Simulation summary

Formula  Space group  Case  Method  Electron affinity [eV]
monoclinic Ag$_{2}$TiO$_{3}$  No. 15  (110) slab, Ag-terminated, with O beneath, from the bulk band edges  DFT-r2SCAN  4.41